DFT results

According to HSE, LiBiPd₂O₄ (#129) has a theoretical energy gap of 1.67 eV.
According to r²SCAN, PrNi2Ge2 (I4/mmm) has a rigidity modulus of 53.5 GPa, a Young's modulus (Y) of 140 GPa, a lateral contraction ratio ν of 0.31, a ρ_calc of 7.93 g/cm3, a bulk modulus under hydrostatic loading of 120 GPa and a Ranganathan–Ostoja-Starzewski anisotropy index of 0.22.
At the r2SCAN+rVV10 level, CsKPb₂As₂ (#156) shows a hole effective mass in the ab plane of 0.56 m_e and an effective mass of holes in the c direction of 0.33 m_e.
At the GW (G0W0@r2SCAN) level, Mg₃WN₄ (#31) shows a theoretical energy gap of 5.24 eV.